Within r2SCAN meta-GGA, CsNaCdO2 [C2/m] is found to have a static permittivity of 12.